| compound | symmetry | theory | magnetization M [μ_B/atom] |
|---|---|---|---|
| La2Pd9Ga8 | R-3m, no. 166 | r²SCAN | 0.00 |